DFT results

SiO2 (amorphous, 4.1 surface OH per nm²), surface Si atom (bonded to 3 O, and to F of the adsorbate; 3.6 Å below the adsorbate-free surface's top heavy atom) beside reacted WF6 (split into F5W (on O) and F (on Si)), coverage 0.69 per nm²; r²SCAN ΔSCF on r²SCAN+rVV10 geometries (remark: its lab check passed, but had no case like this; one small patch, and a learned potential made the glass; the surface is metastable, as it has a lower form; other products may be lower); Si 2p3/2 core-electron binding energy (CEBE) from the adsorbate-free substrate's vacuum level on a scale anchored to one measured line: 109.21 eV; silicon 2p3/2 core-electron binding energy shift (ΔCEBE) from the same level in the substrate: 0.35 eV; initial-state term of ΔE_B(Si 2p3/2) relative to the substrate line: 0.12 eV; Si 2p3/2 final-state shift vs. the substrate line: 0.23 eV
H-terminated Si(100)-(2×1) (one H per dimer atom), Si atom (in Cl5Si2; bonded to 2 Cl and Si, and to Si of the surface) of the adsorbed product of the step Si-H* + Si2Cl6 → Si-Si(SiCl3)Cl2* + HCl (SiCl3 = trichlorosilyl), coverage 0.85 per nm²; HSE06 ΔSCF on r²SCAN+rVV10 geometries (remark: its lab check passed, but had no case like this; the product may have lower forms); Si 2p3/2 core-electron binding energy (CEBE) from the adsorbate-free substrate's vacuum level on a scale anchored to one measured line: 106.39 eV; silicon 2p3/2 core-electron binding energy shift (ΔCEBE) from the same level in the substrate: 2.48 eV
amorphous Si3N4 slab terminated by NH2 (4.3 nm⁻²) and NH (4.3 nm⁻²), surface Si atom (bonded to 3 N, and to N of the adsorbate; 1.4 Å below the adsorbate-free surface's top heavy atom) beside intact adsorbed Sn(NMe2)4, coverage 0.86 per nm²; PBEsol ΔSCF on r²SCAN+rVV10 geometries (remark: its lab check passed, but had no case like this; one small patch, and a learned potential made the glass; the surface is metastable, as it has a lower form; partly dissociated, with a bond stretched by over 18%; a bond of the surface opens); Si 2p3/2 core-electron binding energy (CEBE) from the adsorbate-free substrate's vacuum level on a scale anchored to one measured line: 105.92 eV; silicon 2p3/2 core-electron binding energy shift (ΔCEBE) from the same level in the substrate: 0.82 eV
bare CoSi2(111) slab whose topmost trilayer is Si–Co–Si, surface Si atom (bonded to 3 Co and 2 Si, and to O of the adsorbate; level with the adsorbate-free surface's top heavy atom; one of 2 alike) beside intact adsorbed Si(OEt)4, coverage 0.91 per nm²; PBEsol ΔSCF on r²SCAN+rVV10 geometries (remark: its lab check passed, but had no case like this); Si 2p3/2 BE (vs. E_F, one-point calibration to experiment): 99.86 eV; silicon 2p3/2 core-electron binding energy shift (ΔCEBE) from the same level in the substrate: 0.28 eV
bare NiSi(010), in the setting Pnma, whose b is the shortest axis, surface Si atom (bonded to H, 4 Ni and Si; 0.2 Å above the adsorbate-free surface's top heavy atom) beside reacted PH3 (split into PH2 (on Si) and H (on Si)), coverage 0.89 per nm²; r²SCAN ΔSCF on r²SCAN+rVV10 geometries (remark: its lab check passed, but had no case like this; the thin slab distorts; the surface is metastable, as it has a lower form; other products may be lower); Si 2p3/2 BE (vs. E_F, one-point calibration to experiment): 99.19 eV; silicon 2p3/2 core-electron binding energy shift (ΔCEBE) from the same level in the substrate: -0.38 eV; initial-state term of ΔE_B(Si 2p3/2) relative to the substrate line: -0.49 eV; Si 2p3/2 final-state shift vs. the substrate line: 0.11 eV
bare C54-TiSi2(001), surface Si atom (bonded to 2 Si and 4 Ti, and to S of the adsorbate; 0.1 Å above the adsorbate-free surface's top heavy atom) beside reacted H2S (split into SH (on Si and Ti) and H (on Si and Ti)), coverage 0.64 per nm²; r²SCAN ΔSCF on r²SCAN+rVV10 geometries (remark: its lab check passed, but had no case like this; the thin slab distorts; the surface is metastable, as it has a lower form; other products may be lower); Si 2p3/2 BE (vs. E_F, one-point calibration to experiment): 99.64 eV; silicon 2p3/2 core-electron binding energy shift (ΔCEBE) from the same level in the substrate: 0.66 eV; initial-state term of ΔE_B(Si 2p3/2) relative to the substrate line: 0.74 eV; Si 2p3/2 final-state shift vs. the substrate line: -0.08 eV